DFT results

1. tetragonal ordered SrMg0.5Zn1.5Ge2 (P-4m2): DFT-r2SCAN K0 61 GPa